Relaxed structures from a DFT study of N on S's site in MoS2 (P63/mmc)

They can include metastable forms and reference structures, such as a clean host or a free molecule. Learned potentials proposed many of the starting structures, and made any amorphous part.

A periodic cell (Mo40NS79, charge -1), relaxed in HSE06:
120
Lattice="12.676 0 0 1.5845 -2.7444 -12.324 1.5845 13.7222 0" pbc="T T T"
S 6.28 -1.821 -10.777
S 9.506 -1.825 -10.792
S 12.732 -1.821 -10.777
S 4.728 0.861 -10.778
S 7.916 0.911 -10.792
S 11.097 0.912 -10.792
S 14.285 0.862 -10.778
S 3.169 3.649 -10.79
S 6.33 3.65 -10.794
S 9.505 3.663 -10.795
S 12.684 3.651 -10.793
S 4.752 6.413 -10.79
S 7.912 6.418 -10.793
S 11.093 6.41 -10.792
S 14.27 6.417 -10.791
S 3.204 9.201 -10.776
S 6.302 9.201 -10.776
S 9.497 9.159 -10.787
S 12.685 9.161 -10.787
N 3.168 -1.826 -10.242
Mo 7.915 -0.908 -9.254
Mo 11.097 -0.907 -9.254
Mo 6.336 1.819 -9.254
Mo 9.506 1.832 -9.26
Mo 12.677 1.82 -9.255
Mo 4.75 4.573 -9.258
Mo 7.916 4.579 -9.261
Mo 11.095 4.575 -9.261
Mo 14.264 4.577 -9.258
Mo 3.179 7.33 -9.252
Mo 6.326 7.329 -9.253
Mo 9.503 7.325 -9.258
Mo 12.679 7.327 -9.257
Mo 11.091 10.068 -9.256
Mo 1.677 -0.966 -9.21
Mo 4.66 -0.966 -9.21
Mo 3.168 1.821 -9.248
Mo 7.913 10.072 -9.247
Mo 14.269 10.073 -9.247
Mo 4.753 10.175 -9.209
S 1.585 0.903 -7.712
S 4.751 0.903 -7.712
S 7.923 0.917 -7.722
S 11.09 0.918 -7.723
S 3.168 3.66 -7.719
S 6.335 3.656 -7.725
S 9.505 3.665 -7.727
S 12.68 3.657 -7.725
S 4.753 6.405 -7.72
S 7.916 6.41 -7.724
S 11.092 6.407 -7.726
S 14.265 6.412 -7.723
S 3.181 9.162 -7.71
S 6.325 9.161 -7.711
S 9.504 9.153 -7.718
S 12.677 9.155 -7.718
S 7.91 11.902 -7.712
S 11.091 11.898 -7.722
S 14.271 11.903 -7.712
S 4.753 11.897 -7.541
S 1.583 -0.915 -4.611
S 4.755 -0.913 -4.61
S 7.922 -0.915 -4.613
S 11.093 -0.915 -4.613
S 3.17 1.828 -4.614
S 6.337 1.828 -4.614
S 9.508 1.828 -4.615
S 12.677 1.829 -4.615
S 1.586 4.572 -4.615
S 4.753 4.573 -4.615
S 7.922 4.573 -4.617
S 11.093 4.573 -4.617
S 3.169 7.319 -4.615
S 6.337 7.32 -4.615
S 9.508 7.319 -4.617
S 12.677 7.319 -4.617
S 4.753 10.062 -4.611
S 7.922 10.065 -4.614
S 11.093 10.064 -4.616
S 14.262 10.064 -4.614
Mo 1.585 0.915 -3.078
Mo 4.753 0.916 -3.074
Mo 7.923 0.915 -3.077
Mo 11.093 0.916 -3.077
Mo 3.169 3.658 -3.077
Mo 6.338 3.659 -3.079
Mo 9.508 3.66 -3.08
Mo 12.677 3.658 -3.078
Mo 1.585 6.403 -3.079
Mo 4.754 6.403 -3.079
Mo 7.923 6.404 -3.081
Mo 11.092 6.403 -3.081
Mo 3.169 9.148 -3.076
Mo 6.338 9.148 -3.076
Mo 9.508 9.149 -3.08
Mo 12.677 9.149 -3.079
Mo 4.753 11.894 -3.075
Mo 7.923 11.893 -3.075
Mo 11.093 11.894 -3.077
Mo 14.262 11.894 -3.074
S 3.165 1.829 -1.538
S 6.339 1.831 -1.54
S 9.508 1.831 -1.542
S 12.679 1.829 -1.539
S 1.584 4.573 -1.542
S 4.754 4.573 -1.542
S 7.923 4.575 -1.544
S 11.092 4.574 -1.544
S 3.169 7.317 -1.541
S 6.339 7.317 -1.542
S 9.508 7.318 -1.545
S 12.676 7.318 -1.544
S 1.584 10.063 -1.54
S 4.753 10.064 -1.539
S 7.924 10.063 -1.541
S 11.092 10.063 -1.542
S 3.169 12.812 -1.537
S 6.337 12.809 -1.538
S 9.508 12.809 -1.54
S 12.677 12.809 -1.539

A periodic cell (Mo40NS79, net moment 1 μB), relaxed in HSE06:
120
Lattice="12.676 0 0 1.5845 -2.7444 -12.324 1.5845 13.7222 0" pbc="T T T"
S 6.286 -1.827 -10.779
S 9.504 -1.83 -10.794
S 12.723 -1.827 -10.78
S 4.726 0.875 -10.78
S 7.912 0.911 -10.797
S 11.097 0.911 -10.798
S 14.285 0.874 -10.78
S 3.168 3.661 -10.796
S 6.328 3.656 -10.797
S 9.504 3.659 -10.8
S 12.681 3.655 -10.797
S 4.75 6.42 -10.796
S 7.914 6.414 -10.796
S 11.09 6.406 -10.797
S 14.264 6.417 -10.796
S 3.192 9.197 -10.779
S 6.31 9.197 -10.778
S 9.5 9.152 -10.795
S 12.678 9.153 -10.795
N 3.167 -1.825 -10.206
Mo 7.911 -0.915 -9.261
Mo 11.098 -0.914 -9.261
Mo 3.167 1.833 -9.255
Mo 6.329 1.823 -9.26
Mo 9.505 1.827 -9.265
Mo 12.682 1.822 -9.261
Mo 4.749 4.582 -9.263
Mo 7.917 4.576 -9.265
Mo 11.091 4.573 -9.265
Mo 14.262 4.58 -9.263
Mo 3.172 7.335 -9.259
Mo 6.331 7.334 -9.259
Mo 9.504 7.321 -9.262
Mo 12.675 7.323 -9.262
Mo 7.919 10.067 -9.254
Mo 11.089 10.063 -9.261
Mo 14.26 10.068 -9.254
Mo 1.665 -0.959 -9.218
Mo 4.669 -0.959 -9.218
Mo 4.751 10.163 -9.216
S 1.586 0.912 -7.72
S 4.748 0.912 -7.72
S 7.918 0.915 -7.73
S 11.091 0.915 -7.73
S 3.167 3.669 -7.723
S 6.333 3.66 -7.73
S 9.503 3.66 -7.731
S 12.678 3.659 -7.731
S 4.751 6.413 -7.727
S 7.916 6.408 -7.73
S 11.089 6.402 -7.728
S 14.261 6.412 -7.728
S 9.507 9.148 -7.722
S 12.671 9.149 -7.722
S 3.171 9.16 -7.718
S 6.331 9.159 -7.718
S 7.914 11.897 -7.72
S 11.089 11.895 -7.731
S 14.264 11.898 -7.72
S 4.752 11.897 -7.549
S 1.583 -0.915 -4.611
S 4.755 -0.913 -4.609
S 7.922 -0.916 -4.613
S 11.093 -0.916 -4.613
S 3.17 1.829 -4.615
S 6.337 1.828 -4.614
S 9.508 1.828 -4.616
S 12.677 1.829 -4.616
S 1.585 4.573 -4.616
S 4.753 4.573 -4.616
S 7.922 4.573 -4.618
S 11.093 4.572 -4.618
S 3.169 7.32 -4.615
S 6.338 7.32 -4.616
S 9.507 7.319 -4.618
S 12.677 7.319 -4.616
S 4.753 10.062 -4.61
S 7.922 10.065 -4.614
S 11.092 10.064 -4.615
S 14.261 10.064 -4.613
Mo 1.585 0.916 -3.079
Mo 4.752 0.916 -3.074
Mo 7.922 0.915 -3.078
Mo 11.093 0.915 -3.078
Mo 3.169 3.658 -3.078
Mo 6.338 3.659 -3.08
Mo 9.507 3.659 -3.081
Mo 12.676 3.658 -3.079
Mo 1.584 6.403 -3.079
Mo 4.753 6.403 -3.08
Mo 7.922 6.403 -3.081
Mo 11.092 6.403 -3.082
Mo 3.168 9.148 -3.076
Mo 6.338 9.148 -3.077
Mo 9.507 9.148 -3.08
Mo 12.676 9.148 -3.079
Mo 4.753 11.894 -3.075
Mo 7.923 11.893 -3.074
Mo 11.092 11.893 -3.077
Mo 14.261 11.894 -3.074
S 3.165 1.829 -1.539
S 6.338 1.831 -1.541
S 9.508 1.83 -1.543
S 12.679 1.829 -1.541
S 1.584 4.572 -1.543
S 4.753 4.573 -1.544
S 7.923 4.574 -1.545
S 11.092 4.573 -1.545
S 3.169 7.317 -1.543
S 6.338 7.317 -1.544
S 9.507 7.317 -1.546
S 12.675 7.317 -1.545
S 1.583 10.063 -1.541
S 4.753 10.064 -1.54
S 7.923 10.062 -1.541
S 11.092 10.062 -1.543
S 3.169 12.813 -1.538
S 6.336 12.809 -1.538
S 9.508 12.809 -1.541
S 12.676 12.809 -1.54

A periodic cell (Mo40NS79, charge -1), relaxed in HSE06:
120
Lattice="12.676 0 0 1.5845 -2.7444 -12.324 1.5845 13.7222 0" pbc="T T T"
S 6.28 -1.822 -10.779
S 9.506 -1.826 -10.794
S 12.732 -1.821 -10.779
S 4.728 0.861 -10.78
S 7.916 0.911 -10.795
S 11.097 0.912 -10.795
S 14.285 0.861 -10.78
S 3.168 3.648 -10.792
S 6.33 3.649 -10.796
S 9.505 3.663 -10.797
S 12.684 3.651 -10.796
S 4.752 6.413 -10.792
S 7.912 6.418 -10.795
S 11.093 6.41 -10.794
S 14.27 6.417 -10.793
S 3.204 9.201 -10.778
S 6.302 9.201 -10.778
S 9.497 9.159 -10.79
S 12.685 9.16 -10.79
N 3.168 -1.827 -10.245
Mo 7.915 -0.909 -9.256
Mo 11.097 -0.908 -9.256
Mo 3.168 1.821 -9.25
Mo 6.336 1.818 -9.257
Mo 9.506 1.831 -9.262
Mo 12.677 1.82 -9.257
Mo 4.75 4.573 -9.26
Mo 7.916 4.578 -9.264
Mo 11.094 4.575 -9.263
Mo 14.264 4.577 -9.261
Mo 3.179 7.329 -9.254
Mo 6.326 7.329 -9.255
Mo 9.503 7.325 -9.26
Mo 12.679 7.326 -9.259
Mo 11.091 10.067 -9.258
Mo 1.677 -0.966 -9.212
Mo 4.66 -0.967 -9.212
Mo 7.913 10.071 -9.249
Mo 14.269 10.072 -9.249
Mo 4.753 10.175 -9.211
S 1.585 0.902 -7.714
S 4.751 0.902 -7.714
S 7.923 0.917 -7.724
S 11.09 0.918 -7.725
S 3.168 3.659 -7.722
S 6.335 3.655 -7.727
S 9.505 3.664 -7.73
S 12.679 3.657 -7.727
S 4.753 6.405 -7.723
S 7.915 6.41 -7.726
S 11.092 6.406 -7.728
S 14.265 6.411 -7.725
S 3.181 9.162 -7.713
S 6.325 9.161 -7.713
S 9.504 9.153 -7.721
S 12.677 9.154 -7.72
S 7.91 11.902 -7.714
S 11.091 11.898 -7.724
S 14.271 11.903 -7.714
S 4.753 11.897 -7.544
S 1.583 -0.915 -4.613
S 4.755 -0.914 -4.612
S 7.922 -0.915 -4.615
S 11.093 -0.915 -4.615
S 3.17 1.828 -4.616
S 6.337 1.828 -4.616
S 9.508 1.828 -4.617
S 12.677 1.828 -4.617
S 1.585 4.572 -4.617
S 4.753 4.572 -4.617
S 7.922 4.573 -4.619
S 11.093 4.572 -4.619
S 3.169 7.318 -4.617
S 6.337 7.319 -4.617
S 9.507 7.318 -4.619
S 12.677 7.318 -4.618
S 4.753 10.062 -4.612
S 7.922 10.064 -4.616
S 11.093 10.064 -4.617
S 14.262 10.064 -4.615
Mo 1.585 0.915 -3.08
Mo 4.753 0.915 -3.076
Mo 7.923 0.915 -3.079
Mo 11.093 0.915 -3.079
Mo 3.169 3.657 -3.079
Mo 6.338 3.659 -3.081
Mo 9.508 3.659 -3.082
Mo 12.677 3.657 -3.08
Mo 1.585 6.402 -3.081
Mo 4.754 6.403 -3.081
Mo 7.923 6.403 -3.083
Mo 11.092 6.403 -3.083
Mo 3.169 9.147 -3.078
Mo 6.338 9.148 -3.078
Mo 9.508 9.148 -3.081
Mo 12.677 9.148 -3.081
Mo 4.753 11.893 -3.077
Mo 7.923 11.893 -3.077
Mo 11.093 11.893 -3.079
Mo 14.261 11.893 -3.076
S 3.165 1.828 -1.54
S 6.338 1.831 -1.542
S 9.508 1.831 -1.544
S 12.679 1.828 -1.541
S 1.584 4.572 -1.543
S 4.754 4.573 -1.544
S 7.923 4.574 -1.546
S 11.092 4.573 -1.545
S 3.169 7.316 -1.543
S 6.339 7.317 -1.544
S 9.508 7.318 -1.546
S 12.676 7.317 -1.545
S 1.584 10.062 -1.542
S 4.753 10.063 -1.541
S 7.924 10.062 -1.543
S 11.092 10.062 -1.544
S 3.169 12.812 -1.539
S 6.337 12.808 -1.539
S 9.508 12.808 -1.542
S 12.677 12.809 -1.541
